Simulation summary

formula  space group  system  theory  remark  result
ordered Cd0.4Hg0.6Se0.4Te0.6  Imm2  biaxial ε∥ = +3%, (001) plane  Stillinger-Weber (force field)  -  atomic volume 32 A^3/atom
ordered Ga0.75Al0.25As  Pmm2  -  PET-OMAD-S (machine-learned potential)  without LO-TO splitting  ω_max(Γ) 354 1/cm
Al3PAsBi  Imm2  -  TPSS  doubtful: it includes the strain energy of another functional's geometry  formation energy per atom -0.2 eV/atom
In2GaAlP4  Cm  -3% biaxial strain in the (001) plane, other dimensions held  HSEsol  -  theoretical direct gap Eg,dir 2.138 eV
Ga3PO7  R3m  -  AM05  -  theoretical bandgap 3.5 eV
CdZn5S6  P3m1  +2% biaxial strain in the (0001) plane  PET-OMat-S (machine-learned potential)  -  energy difference ΔE with respect to the unstrained lattice 6.591 meV atom⁻¹; mean in-plane stress σ∥ (positive = tensile) 2.425 GPa
BiSbBr6  -  sheet  HSE06  -  ionization potential (IP) 7.3 eV
ZnHfO3  R3c  -  SCAN  -  electron band mass 0.40 m0
Pb5As  R32  cell parameters taken from Pb5Sb  SCAN  -  N(E) within ~0.2 eV of EF 0.530 states/eV per atom
Mg5Se4Te  I-4m2  -  PBE  -  theoretical direct gap Eg,dir 2.010 eV
ordered ZnSe0.5Te0.5  P3m1  -  Stillinger-Weber (force field)  -  GH 32.73 GPa; Young's modulus (Voigt–Reuss–Hill average) 86.17 GPa; C11 132.4 GPa; C12 63.31 GPa; C13 49.15 GPa; C33 118.8 GPa
YAlPAs  R3m  on the lattice of InAlPAs  PBEsol  -  ⟨dNN⟩ 2.400 Å; avg. NN distance at the Y site (4 neighbors) 2.599 Å
Ga2Al2GeO8  Cm  biaxial ε∥ = +0.8%, (001) plane  PBE  -  lattice parameter along the a axis 12.25 Å; unit-cell parameter b 3.019 Å; lattice parameter c 9.372 Å; theoretical density 4.616 g/cm3; ⟨dNN⟩ 1.848 Å; shortest Al–X distance (X in the first shell) 1.780 Å
PdCuNiSn  F-43m  cell parameters taken from AgCuNiSn  PBE  -  N(E) within ~0.2 eV of EF 0.594 states/eV per atom; average Fermi velocity 6.065 10⁵ m/s; largest single-site spin moment (m_max) 0.000 μB
Cu2CoSnS4  Fmm2  +3% uniaxial strain parallel to [010]  r²SCAN  -  largest single-site spin moment (m_max) 2.322 μB; energy difference ΔE with respect to the unstrained lattice 5.020 meV atom⁻¹; stress along the uniaxial loading direction (positive for tension) 2.818 GPa
CuGaW2O8  P2  -  r²SCAN  -  atomic volume 11 A^3/atom
LuInGa2O6  P-3m1  -  SevenNet-l3i5 (machine-learned potential)  -  frequency of the lowest Γ-point optical mode (negative values denote imaginary frequencies) 76.15 1/cm
ordered Hf0.25Zr0.5Ti0.25O2  C222  -1.6% uniaxial strain parallel to [001]  r²SCAN  -  frequency of the lowest Γ-point optical mode (negative values denote imaginary frequencies) 90.91 1/cm
PbZn5S6  P3m1  -  PET-OMat-S (machine-learned potential)  -  atomic volume 22 A^3/atom
Bi2FeAlO6  R3  -  PBE  -  formation energy per atom -1.6 eV/atom
ordered Zn0.5Cd0.5Se  P3m1  biaxial ε∥ = +1.2%, (0001) plane  MACE-MPA-0 (machine-learned potential)  -  atomic volume 27 A^3/atom
V12AlSn3  Pmmm  at 20 GPa  PBE  -  atomic volume 14 A^3/atom
Rb2PbCl6  Fm-3m  -  PBEsol+D3(BJ)  -  ν_VRH 0.289; isotropic aggregate VP 2.835 km/s; speed of sound (shear waves, polycrystal) 1.544 km/s; Debye temperature derived from elastic moduli 170.4 K
TlLuS2  R-3m  +2% uniaxial strain parallel to [0001]  PBEsol  -  energy difference ΔE with respect to the unstrained lattice 2.251 meV atom⁻¹; stress along the uniaxial loading direction (positive for tension) 1.613 GPa
pyrite-type CoTe2  -  -  LDA  -  N(E) within ~0.4 eV of EF 0.714 states/eV per atom
PbSiN2  P3m1  -  PBE+D3(BJ)  -  formation energy per atom -0.2 eV/atom
Sc6Ni7Ga16  Fm-3m  -  PBE  -  magnetic moment per atom 0.0 μB/atom
TaNb2C3  P-3m1  +1.2% uniaxial strain along [0001]  PBE  -  N(E) within ~0.2 eV of EF 0.342 states/eV per atom; energy difference ΔE with respect to the unstrained lattice 2.206 meV atom⁻¹; stress along the uniaxial loading direction (positive for tension) 5.294 GPa
YSc2N3  Immm  at 4 GPa  PBE  -  theoretical bandgap 0.0 eV
AuInSe2  P3m1  -  HSE06  -  theoretical bandgap 0.0 eV
LuGaO3  P6_3/mmc  -  PBE  -  electron band mass 0.31 m0
LaPd2Al3  P6/mmm  -  MACE-MPA-0 (machine-learned potential)  -  GH 46.92 GPa; Young's modulus (Voigt–Reuss–Hill average) 120.2 GPa; C11 140.3 GPa; C12 56.87 GPa; C13 66.92 GPa; C33 167.8 GPa